Al (Fm-3m, no. 225), decohesion at a (111) layer of phosphorus atoms substituting for aluminum, Γ_P = 3.63 nm⁻² (1 per 4 primitive 2D cells), cell charge q = 0, cleaved between atomic planes spaced by 2.30 Å by DFT-r2SCAN (remark: not checked against measurements) → change in rigid work of separation per P atom relative to the pure crystal -0.35 eV, maximum traction under rigid separation 11.7 GPa, relative change in cohesive strength (peak traction) vs. the pure crystal -13.8 %